First-principles data

Within RPBE ΔSCF on r2SCAN+rVV10 geometries, a C atom (bonded to 2 C, and to 2 Rh of the surface) of intact adsorbed dicobalt hexacarbonyl tert-butylacetylene on bare Rh(111) (coverage 1.01 per nm²) (remark: its lab check passed, but had no case like this; partly dissociated, with a bond stretched by over 18%; at best metastable, as a reacted form is lower) is found to have a C 1s binding energy (referenced to the Fermi level, calibrated to one measured line) of 283.70 eV. Within transition-state theory on PBEsol, a single V adatom at a close-packed step of V(110) (remark: the same calculation in r2SCAN+rVV10 missed its lab check on barriers; functionals disagree on its spin) is found to have a hop frequency per pathway for crossing the descending step at 25 °C of 4.2e-09 s⁻¹, a hop frequency per pathway for crossing the descending step at 100 °C of 6.5e-05 s⁻¹, a hop frequency per pathway for crossing the descending step at 250 °C of 3.9 s⁻¹ and a hop frequency per pathway for crossing the descending step at 400 °C of 1700 s⁻¹. Ga impurity at the bcc-Mo Σ11(332)[1-10] STGB (ground-state solute position, one solute per 0.93 nm² of boundary) was studied in r²SCAN, where its nearest Mo neighbour distance from the Ga solute equals 2.55 angstrom, its Bader charge of the gallium solute equals -0.42 e and its atomic volume of the Ga solute (Voronoi) equals 15.6 Å^3. diffusion of thorium along the Σ3 (111)[1-10] symmetrical tilt grain boundary in face-centered cubic iridium was studied in GGA-PBEsol (remark: the same calculation in r2SCAN missed its lab check), where its Th_Ir–V_Ir pair migration barrier along [1-10] equals 2.51 eV and its Th_Ir–V_Ir pair migration barrier along [11-2] equals 2.51 eV. a single gas-phase pair of neutral Kr and Rh atoms (lowest state identified, atoms colliding head-on, vs. initial relative kinetic energy) was studied in scalar-relativistic CCSD(T) (remark: not checked against measurements), where its minimum approach distance at an energy of 3000 eV equals 0.4657 angstrom. Within HSE06+rVV10 on r2SCAN+rVV10 geometries, single Sc atom on freestanding 1H-phase MoSe2 monolayer with both Se atoms removed from each of two neighbouring columns (remark: not checked against measurements; assumes that the spin changes freely; leaving the opening costs more) is found to have a permeation barrier across the sheet, referenced to the lowest-energy site of 1.05 eV. layered hexagonal (held flat) AlN with Zn on 25% of the cation sites and Mo on 8.33% of the cation sites (stress-free, one quasi-random Al32Zn12Mo4N48 cell) was studied in HSE06 on r2SCAN+rVV10 geometries (remark: not checked against measurements; an electronic state is unsure; a structure has almost no gap, so the k-mesh may be too coarse; a structure wasn't relaxed in its final electronic state), where its energy relative to the wurtzite phase equals 208.5 meV per formula unit. An In atom (bonded to 6 O; 3.61 Å from the defect) at interstitial H (charge -1; as H on metal; nearest metals Ga at 1.7 Å, Zn at 1.9 Å, Zn at 2.6 Å, Ga at 3.1 Å and Ga at 3.3 Å) in amorphous In-Ga-Zn oxide (In:Ga:Zn = 1:4:1) was studied in LAK on r2SCAN geometries (remark: such values missed their lab check, which had only other elements; a learned potential made the glass; usually not the lowest form at this charge), where its C_Q (e²qQ/h) of ¹¹⁵In equals -222 MHz. Within HSE, the V_O-Sc_Mg complex in MgO (magnesium oxide) (energetically preferred configuration in each charge state) (remark: the pair may not be bound; the supercell may bias an open shell's anisotropy; not checked against measurements) is found to have a formation energy change ΔE_form at the VBM for defect charge +2 and a -1.5% hydrostatic change in cell volume of 130 meV, a formation energy change ΔE_form at the VBM for defect charge +2 and a +1.5% hydrostatic change in cell volume of -128 meV, an E_f(ε) − E_f(0) for charge state q = +2 with EF at the VBM, biaxial strain ε = -2% in the (001) plane, most favorable orientation of 326 meV, an E_f(ε) − E_f(0) for charge state q = +2 with EF at the VBM, biaxial strain ε = +2% in the (001) plane, most favorable orientation of -191 meV, a formation energy at -1% strain under [110] uniaxial stress relative to the unstrained crystal, charge state +2, energetically most favourable orientation, Fermi level at the valence band maximum of 118 meV and a formation energy at +1% strain under [110] uniaxial stress relative to the unstrained crystal, charge state +2, energetically most favourable orientation, Fermi level at the valence band maximum of 31 meV. An ordered monolayer of the thiol C11H25NS (R-SH → RS* + ½ H2, R = 11-aminoundecyl) on unmodified aluminum (111) (areal density 3.63 nm⁻², 1-molecule supercell) was studied in rev-vdW-DF2 (remark: not checked against measurements), where its bare-surface work function Φ0 equals 4.27 eV. Within r²SCAN, La/Ta-codoped HfO2 in the antipolar Pbca phase, 6.25 cation% La and 6.25 cation% Ta (coherent with the (001) plane of the polar phase at 0% biaxial strain, in its own most stable orientation, one SQS supercell (Hf28La2Ta2O64)) (remark: not checked against measurements) is found to have a theoretical band-gap energy (counting any defect levels) of 4.09 eV. Within r2SCAN+rVV10, a single H adatom on bare wurtzite ZnO(10-10) (remark: not checked against measurements; may depend on the cell and k-mesh) is found to have an adsorption energy relative to the free atom (negative = bound) of -2.351 eV. The reaction 1/2 H2(g) → H(surface) on initially bare β-Si3N4(10-10), after adsorbing 4.5 H per nm² (1.32 nm² cell) was studied in HSE06//r2SCAN+rVV10 (remark: not checked against measurements; a rebuilt layer, which a real surface needn't reach), where its mean ΔE_rxn from zero up to this coverage equals -1.72 eV and its average reaction energy from 3.0 per nm² to this coverage equals -1.76 eV. Within r2SCAN ΔSCF on r2SCAN+rVV10 geometries, a C atom (in C4H12NSi; bonded to 2 H, N and C; one of 2 alike) of the adsorbed product of the step SiH2(NEt2)2 → SiH2(NEt2)* + NEt2* on clean (-111) face of HfO2 in the monoclinic phase (0.76 nm⁻² coverage) (remark: not checked against measurements; the product may have lower forms) is found to have a C 1s binding energy shift relative to gas-phase SiH2[N(C2H5)2]2 (C bonded to 2 H, N and C) of 0.06 eV, an initial-state part of the C 1s shift (relative to C bonded to 2 H, N and C in gaseous SiH2(NEt2)2) of 1.16 eV and a final-state (screening) part of the C 1s shift (relative to C bonded to 2 H, N and C in gaseous SiH2(NEt2)2) of -1.10 eV. Within r²SCAN, a substrate-free layer, 1.3 nm thick, parallel to the (110) plane of intermetallic Al3Sc (space group #221) (9-atomic-layer slab, Al termination on both surfaces, ordered Cl overlayer adsorbed on the upper one at a coverage of 4.2 atoms/nm², 300 K, current ∥ [1-10]) (remark: not checked against measurements) is found to have a ballistic conductance divided by width (Gb/W) of 8.13 G₀/nm, a Sharvin conductance per unit area of 0.484 ×10¹⁵ S/m², a ratio of ballistic conductance per cross-sectional area to that of the bulk of 0.848, a conductivity ratio σ/σ_bulk assuming equal, constant relaxation times of 0.508 and a ballistic conductance normalised by that of the bare film for the same transport direction of 1.12. a short-circuited CoSi2(001)/Hf0.5Zr0.5O2(001)/CoSi2(001) capacitor with a ferroelectric Pca2_1 film and Si-terminated electrodes (8 cation planes thick, ordered alloy, fluorite-type CoSi2 strained to fit the film, abrupt single-domain model, polarization counted from cubic fluorite, with 1/2 O removed and 1/2 N added for each outermost cation at its top interface, polarized away from the top interface, planes counted from the interface that the polarization points away from) was studied in r2SCAN+rVV10 (remark: not checked against measurements; the electrode is strained by up to 5.1%), where its out-of-plane polar shift between the cation and anion sublattices at cation layer 2 equals 0.29 angstrom, its out-of-plane polar shift between the cation and anion sublattices at cation layer 3 equals 0.29 angstrom, its out-of-plane polar shift between the cation and anion sublattices at cation layer 4 equals 0.29 angstrom, its out-of-plane polar shift between the cation and anion sublattices at cation layer 5 equals 0.29 angstrom, its out-of-plane polar shift between the cation and anion sublattices at cation layer 6 equals 0.30 angstrom and its out-of-plane polar shift between the cation and anion sublattices at cation layer 7 equals 0.28 angstrom. Pd_In in bixbyite In2O3 (space group #206) (In site, CN = 6 (O), d_avg = 2.18 Å, M = 0 μB (q = +1), 1 μB (q = 0)) was studied in HISS (remark: this method missed its lab check), where its (0/1+) level relative to the valence band maximum equals 2.49 eV and its (0/1+) level's depth below the conduction band minimum equals 1.05 eV. Ru_Al in AlN (aluminum nitride) (charge -2, spin 3/2, about C3v symmetry, nucleus: Al with 4 N at 1.88 to 1.89 Å, 5.23 Å from the atom with the most spin) was studied in PBEsol on HSE06 geometries, where its aluminum-27 nuclear quadrupole coupling eQV_zz/h equals -0.23 MHz and its spin density integrated over the atom's Voronoi cell equals 0.003 electrons. An In atom (bonded to 5 O; 3.82 Å from the defect) at interstitial H (charge -1; as H on metal; nearest metals Ga at 1.6 Å, In at 2.1 Å, Zn at 2.9 Å, Zn at 3.4 Å and Zn at 3.4 Å) in amorphous In-Ga-Zn oxide (In:Ga:Zn = 1:2:1) was studied in r²SCAN (remark: such values missed their lab check, which had only other elements; a learned potential made the glass; usually not the lowest form at this charge; includes a lasting rearrangement of the glass), where its C_Q (e²qQ/h) of ¹¹⁵In equals -255 MHz and its asymmetry parameter of the nuclear quadrupole interaction equals 0.69. An O atom (bonded to 4 Zn; 3.05 Å from the defect) at an O vacancy (charge 0; the missing O was bonded to 2 In and 2 Zn; nearest metals In at 1.8 Å, Zn at 1.8 Å, Zn at 2.5 Å, In at 2.7 Å and Zn at 3.1 Å) in amorphous oxide of In and Zn in the atomic ratio 1:2 was studied in r²SCAN (remark: such values missed their lab check; a learned potential made the glass), where its ¹⁷O C_Q equals -3.82 MHz and its asymmetry parameter of the nuclear quadrupole interaction equals 0.84. the elementary step CH3CH2OH* ⟶ CH3CHOH* + H* on a Ru(0001) surface precovered with 2,4-dimethylpentadienyl (C7H11) at 1.3 nm⁻² (1.59 nm² cell, dmpd: 2,4-dimethylpentadienyl) was studied in rev-vdW-DF2 (remark: this method missed its lab check on clean surfaces' barriers), where its energy barrier for the surface reaction from the adsorbed initial state equals 0.68 eV and its reverse activation energy relative to the separately adsorbed products equals 0.85 eV. a threefold-coordinated Ga atom with one dangling bond and three N neighbours, near the interface between SiO2 and GaN(1-100) (0.7 Å into the GaN from interface 2, total charge +1, reaction: Ga-H + H on an anion → bare Ga + H2) was studied in HSE06 + transition-state theory with a kT/h prefactor (remark: one path at one site in one model; not checked against measurements), where its log10 kr (s⁻¹, ZPE-corrected, T = 125 °C) equals 9.6 and its log10 kr (s⁻¹, ZPE-corrected, T = 400 °C) equals 11.2. Within PBEsol on HSE06 geometries, interstitial O (charge 0; 0.8 Å into the Si from the Si/SiO2 interface at the channel's upper face; nearest its centre are O at 0.0 Å, Si at 1.6 Å and Si at 1.6 Å) in a stack of HfO2-on-SiO2 dielectric stack on the (001) surface of silicon (remark: atoms' shifts narrowly missed their lab check; one small model of the interface) is found to have a defect-induced Si 2p core-level binding energy shift (initial-state approximation, single atom at 3.2 Å from the defect centre, lower-valued of 2 groups there) of -0.14 eV, an initial-state Si 2p core-electron binding energy shift (ΔCEBE) induced by the defect on one atom lying 3.2 Å from its centre, the higher in value of 2 classes at that radius of -0.05 eV, a defect-induced Si 2p XPS binding energy shift in the initial-state approximation, averaged over 2 atoms located 3.4 Å from the center of the defect of -0.07 eV, a defect-induced O 1s XPS binding energy shift in the initial-state approximation, averaged over 2 atoms located 3.5 Å from the center of the defect of 0.03 eV, a defect-induced initial-state Si 2p core-level shift for one atom 3.8 Å from the defect center of 0.02 eV and a defect-induced Si 2p XPS binding energy shift in the initial-state approximation, averaged over 3 atoms located 3.9 Å from the center of the defect of 0.06 eV. The reaction Si-C + CH3OH → Si-OCH3 + H-C of one molecule with one Si-C bond in SiBCN glass (H atomic fraction 8%, model stoichiometry Si28B24N54C8H10) (one bond chosen as representative, 1.9 Å long, coordination 2 N + 2 C at the attacked Si and 2 B + 2 Si at the leaving C, angles to the bond at that C 95°, 115°, 130°) was studied in PBE0-D3(BJ) on r2SCAN+rVV10 geometries (remark: not checked against measurements; the glass is a bond-switching model; other bonds change too; this glass's gap and easiest reactions may be those of defects), where its pre-reactive complex energy relative to the separated reactants (free molecule and empty glass) equals 0.68 eV. Within r2SCAN+rVV10, the reaction O-AlCl2* + H2O → O-AlCl(OH)* + HCl (co-reactant's ligand exchange; following O-H* + AlCl3 → O-AlCl2* + HCl; the grafted Al is bonded to one O and one OH of the surface) on hydroxylated hexagonal La2O3(0001), with 10.0 OH per nm² (1.20 nm² cell) is found to have a zero-point vibrational energy (ZPVE) correction to the adsorption energy of the reactant before it reacts of 0.08 eV. Within r²SCAN, the C_i-Si_C complex in diamond (C) (charge +1, C1 but nearly Cs symmetry, local vibrational mode: the 3rd highest of 3, mostly of atoms other than the defect's C) is found to have a harmonic wavenumber ν̃ of 1460 cm-1 and a harmonic vibrational wavenumber after ¹²C → ¹³C isotopic substitution of the defect's C of 1459 cm-1. Within r²SCAN, an O atom (bonded to 2 In and 1 Ga; 3.35 Å from the defect) at interstitial H (charge -1; as H on metal; nearest metals In at 1.8 Å, In at 2.0 Å, In at 3.0 Å, In at 3.4 Å and Ga at 3.5 Å) in amorphous oxide of In and Ga in the atomic ratio 2:1 (remark: not checked against measurements; a learned potential made the glass; usually not the lowest form at this charge; includes a lasting rearrangement of the glass; without the cell's charged background, about 0.2 eV higher per unit of positive charge; with the core hole its sign may differ) is found to have an initial-state contribution to the O 1s binding energy shift from the average over O atoms in the defect-free film of -0.31 eV and an initial-state ΔBE(O 1s) vs. the same atom without the defect of 0.03 eV. Within HSE06 on r2SCAN+rVV10 geometries, monoclinic Hf0.5Zr0.5O2 (P21/c) (coherent with the (101) plane of the polar phase at -1% biaxial strain, in its own most stable orientation, one SQS supercell (Hf16Zr16O64)) (remark: not checked against measurements; the monoclinic phase is strongly distorted) is found to have a HOMO energy relative to the polar Pca2_1 film, anion-aligned of -0.19 eV and a CBM relative to the polar Pca21 film's CBM, anion-aligned of 0.13 eV. The reaction Hf* + 4 F* + Si(CH3)3(OCH3)(g) → Hf vacancy + HfF3(OCH3)(g) + SiF(CH3)3(g) at a top Hf atom (originally bonded to 6 F) on (-111) facet of HfF4 (cell area 1.78 nm²) was studied in r2SCAN+rVV10 (remark: this method missed its lab check on which materials etch), where its total reaction energy per atom removed equals 2.78 eV. Within HSE, interstitial H near the interface of Si4O5N2 on Si(001) (1.3 Å into the Si from interface 1, bonded to 1 N at charge +1, bonded to 1 Si at charge -1, Fermi level at the VBM of Si, against H2 molecules) (remark: one site in one model; its rebonding leaves an atom further out short of a bond; not checked against measurements) is found to have a ΔEf, charge state 0 of 1.26 eV. a lone Au adatom on stepped Hf(0001) at the B step (triangular microfacet) was studied in GGA-PBEsol, where its distance to the nearest Hf atom at the step's foot equals 2.72 angstrom and its magnitude of the Hirshfeld spin moment at the step's foot equals 0.00 μB. Within RPBE//rev-vdW-DF2, dissociation of adsorbed C2H4 into 2 adsorbed CH2 on the Al-terminated NiAl(100) surface is found to have an energy barrier for the surface reaction from the adsorbed initial state of 1.70 eV and a transition-state energy referenced to the vapor-phase reactant of 0.45 eV.